Ba4 Hf3 O10 in #139, n-type carriers by r²SCAN + spin-orbit coupling => Seebeck coefficient (1e+18 cm⁻³ doping, 900 K) -700 uV/K, Seebeck coefficient (1e+19 cm⁻³ doping, 900 K) -502 uV/K, Seebeck coefficient (1e+20 cm⁻³ doping, 900 K) -307 uV/K, Seebeck coefficient (1e+21 cm⁻³ doping, 900 K) -123 uV/K
Hf1 La2 N2 Se2 in #139, positive charge carriers (holes) by r²SCAN + spin-orbit coupling (remark: The undoped crystal's own electrons and holes change the coefficient by 10 μV/K or more up to 10¹⁸ per cm³ at 900 K, and the second set's often at heavier doping and lower temperature too. Those values hang on the gap, and on giving electrons and holes the same relaxation time. r2SCAN usually makes a gap too narrow. HSE06 gives these bands a gap of 1.59 eV) => Seebeck coefficient (1e+18 cm⁻³ doping, 900 K) 555 uV/K, Seebeck coefficient (1e+19 cm⁻³ doping, 900 K) 379 uV/K, Seebeck coefficient (1e+20 cm⁻³ doping, 900 K) 200 uV/K, Seebeck coefficient (1e+21 cm⁻³ doping, 900 K) 79 uV/K
F8 Si1 Sn2 in #12, positive charge carriers (holes) by r²SCAN + spin-orbit coupling => Seebeck coefficient (1e+18 cm⁻³ doping, 900 K) 803 uV/K, Seebeck coefficient (1e+19 cm⁻³ doping, 900 K) 605 uV/K, Seebeck coefficient (1e+20 cm⁻³ doping, 900 K) 406 uV/K, Seebeck coefficient (1e+21 cm⁻³ doping, 900 K) 204 uV/K
CaZnGe in P63/mmc, electrons by r²SCAN + spin-orbit coupling (remark: The undoped crystal's own electrons and holes change the coefficient by 10 μV/K or more up to 10²¹ per cm³ at 300 K, up to 10²¹ at 600 K and up to 10²¹ at 900 K, and the second set's often at heavier doping and lower temperature too. Those values hang on the overlap, and on giving electrons and holes the same relaxation time. r2SCAN can close a real gap. HSE06 gives these bands no gap) => Seebeck coefficient (1e+18 cm⁻³ doping, 900 K) -26 uV/K, Seebeck coefficient (1e+19 cm⁻³ doping, 900 K) -28 uV/K, Seebeck coefficient (1e+20 cm⁻³ doping, 900 K) -42 uV/K, Seebeck coefficient (1e+21 cm⁻³ doping, 900 K) -106 uV/K
Ga1 In3 O6 in #148, positive charge carriers (holes) by HSE06 + spin-orbit coupling => Seebeck coefficient (1e+18 cm⁻³ doping, 900 K) 854 uV/K, Seebeck coefficient (1e+19 cm⁻³ doping, 900 K) 656 uV/K, Seebeck coefficient (1e+20 cm⁻³ doping, 900 K) 457 uV/K, Seebeck coefficient (1e+21 cm⁻³ doping, 900 K) 259 uV/K
Ca2 Hf1 S4 in #65, n-type carriers by r²SCAN + spin-orbit coupling => Seebeck coefficient (1e+18 cm⁻³ doping, 900 K) -668 uV/K, Seebeck coefficient (1e+19 cm⁻³ doping, 900 K) -470 uV/K, Seebeck coefficient (1e+20 cm⁻³ doping, 900 K) -279 uV/K, Seebeck coefficient (1e+21 cm⁻³ doping, 900 K) -116 uV/K
Co2 Sb2 Sc1 Ta1 in #31, positive charge carriers (holes) by HSE06 + spin-orbit coupling => Seebeck coefficient (1e+18 cm⁻³ doping, 900 K) 666 uV/K, Seebeck coefficient (1e+19 cm⁻³ doping, 900 K) 508 uV/K, Seebeck coefficient (1e+20 cm⁻³ doping, 900 K) 316 uV/K, Seebeck coefficient (1e+21 cm⁻³ doping, 900 K) 162 uV/K
Fe1 P3 in #2, n-type carriers by r²SCAN + spin-orbit coupling (remark: The undoped crystal's own electrons and holes change the coefficient by 10 μV/K or more up to 10¹⁸ per cm³ at 600 K and up to 10¹⁹ at 900 K, and the second set's often at heavier doping and lower temperature too. Those values hang on the gap, and on giving electrons and holes the same relaxation time. r2SCAN usually makes a gap too narrow) => Seebeck coefficient (1e+18 cm⁻³ doping, 900 K) -198 uV/K, Seebeck coefficient (1e+19 cm⁻³ doping, 900 K) -477 uV/K, Seebeck coefficient (1e+20 cm⁻³ doping, 900 K) -372 uV/K, Seebeck coefficient (1e+21 cm⁻³ doping, 900 K) -180 uV/K
Ag1 Al1 Se4 Zn2 in #121, n-type carriers by HSE06 + spin-orbit coupling => Seebeck coefficient (1e+18 cm⁻³ doping, 900 K) -398 uV/K, Seebeck coefficient (1e+19 cm⁻³ doping, 900 K) -209 uV/K, Seebeck coefficient (1e+20 cm⁻³ doping, 900 K) -72 uV/K
Mg1 Mo3 S4 in #2, positive charge carriers (holes) by r²SCAN + spin-orbit coupling (remark: The undoped crystal's own electrons and holes change the coefficient by 10 μV/K or more up to 10¹⁸ per cm³ at 900 K, and the second set's often at heavier doping and lower temperature too. Those values hang on the gap, and on giving electrons and holes the same relaxation time. r2SCAN usually makes a gap too narrow. HSE06 gives these bands a gap of 1.89 eV) => Seebeck coefficient (1e+18 cm⁻³ doping, 900 K) 680 uV/K, Seebeck coefficient (1e+19 cm⁻³ doping, 900 K) 577 uV/K, Seebeck coefficient (1e+20 cm⁻³ doping, 900 K) 380 uV/K, Seebeck coefficient (1e+21 cm⁻³ doping, 900 K) 184 uV/K
SrYAgTe2Se in Cmcm, holes by r²SCAN + spin-orbit coupling (remark: The undoped crystal's own electrons and holes change the coefficient by 10 μV/K or more up to 10¹⁸ per cm³ at 900 K, and the second set's often at heavier doping and lower temperature too. Those values hang on the gap, and on giving electrons and holes the same relaxation time. r2SCAN usually makes a gap too narrow. HSE06 gives these bands a gap of 1.37 eV) => Seebeck coefficient (1e+18 cm⁻³ doping, 900 K) 599 uV/K, Seebeck coefficient (1e+19 cm⁻³ doping, 900 K) 414 uV/K, Seebeck coefficient (1e+20 cm⁻³ doping, 900 K) 227 uV/K, Seebeck coefficient (1e+21 cm⁻³ doping, 900 K) 82 uV/K
NH4Al(CO3)(OH)2 in #62, n-type carriers by HSE06 + spin-orbit coupling => Seebeck coefficient (1e+18 cm⁻³ doping, 900 K) -597 uV/K, Seebeck coefficient (1e+19 cm⁻³ doping, 900 K) -400 uV/K, Seebeck coefficient (1e+20 cm⁻³ doping, 900 K) -214 uV/K, Seebeck coefficient (1e+21 cm⁻³ doping, 900 K) -82 uV/K